Bi substituting for Sn in VSnS2Se2 (space group P-3m1) (1 in 4) was studied in r2SCAN meta-GGA, where its electronic DOS in a window of about ±0.4 eV centered on the Fermi energy equals 0.415 states/eV per atom, its spin polarization ratio near the Fermi energy equals 62.63 %, its net spin magnetic moment per cell equals 4.028 μB and its maximum local spin moment equals 1.366 μB.
Within r2SCAN meta-GGA, Ti substituting for Ta in TaWCo9Cu (space group R3m) (1 in 4) (remark: doubtful) is found to have an electronic DOS in a window of about ±0.4 eV centered on the Fermi energy of 0.761 states/eV per atom, a spin polarization ratio near the Fermi energy of -62.07 %, a net spin magnetic moment per cell of 39.7 μB and a maximum local spin moment of 1.679 μB.
Within r2SCAN meta-GGA, a zirconium substitutional on iridium in D019 MoIr₃ (with 16.7% zirconium) is found to have an electronic DOS in a window of about ±0.4 eV centered on the Fermi energy of 0.712 states/eV per atom.
Neutral nitrogen in an interstitial position in TiPdIn (space group P6₃/mmc, #194) (supercell of 36 atoms) was studied in HISS, where its electronic DOS in a window of about ±0.4 eV centered on the Fermi energy equals 0.428 states/eV per atom.
CrN (space group I4/m) was studied in HSE06 hybrid DFT (remark: doubtful: the cells may differ in a second way, such as a distortion that only some of them made, so their differences needn't come from the stated change), where its electronic DOS in a window of about ±0.4 eV centered on the Fermi energy equals 0.443 states/eV per atom.
P substituting for Se (site 4 of 4) in HfZr2TaSe8 (space group C2/m) (1 in 16) was studied in rev-vdW-DF2, where its electronic DOS in a window of about ±0.4 eV centered on the Fermi energy equals 0.331 states/eV per atom.
La substituting for Sr (15-fold site) in Sr3Ir2Ga4 (space group C2/m) (1 in 12) was studied in r²SCAN+SOC, where its electronic DOS in a window of about ±0.4 eV centered on the Fermi energy equals 0.565 states/eV per atom.
Within BEEF-vdW, a neutral sulfur antisite on the copper site in Cu₃PS₄ (copper thiophosphate) (space group P4̄3m, #215) (supercell of 32 atoms) is found to have an electronic DOS in a window of about ±0.4 eV centered on the Fermi energy of 0.304 states/eV per atom.
Within DFT (PBEsol), ZrTiNb₂N₄ (space group P3m1, #156) is found to have an electronic DOS in a window of about ±0.4 eV centered on the Fermi energy of 0.335 states/eV per atom.
Ga substituting for As in BaTaRuAs2 (space group I-4m2) (1 in 10) was studied in r²SCAN+SOC, where its electronic DOS in a window of about ±0.4 eV centered on the Fermi energy equals 0.442 states/eV per atom.
Within HSE06 hybrid DFT, Ti₂Ru₄PtAl₃ (space group Cm, #8) is found to have an electronic DOS in a window of about ±0.4 eV centered on the Fermi energy of 0.270 states/eV per atom.
Within r2SCAN meta-GGA, BaCa₃Al₈ (space group R3m, #160) is found to have an electronic DOS in a window of about ±0.4 eV centered on the Fermi energy of 0.476 states/eV per atom.
Within r²SCAN+SOC, Mo₁₀Si₅P (space group I422, #97) is found to have an electronic DOS in a window of about ±0.4 eV centered on the Fermi energy of 0.665 states/eV per atom.
ZrTa3W8 (space group P3m1) was studied in r²SCAN+SOC, where its electronic DOS in a window of about ±0.4 eV centered on the Fermi energy equals 0.652 states/eV per atom.
MgHf₂C (space group P6₃/mmc, #194) was studied in SOGGA, where its electronic DOS in a window of about ±0.4 eV centered on the Fermi energy equals 0.635 states/eV per atom.
Within r2SCAN meta-GGA, Sc₂Hf₃ZrZn₆ (space group I4mm, #107) is found to have an electronic DOS in a window of about ±0.4 eV centered on the Fermi energy of 0.622 states/eV per atom and a mixing energy relative to ScZr₂Zn₃ and ScHf₂Zn₃ in the P4/mmm structure of -0.185 meV atom⁻¹.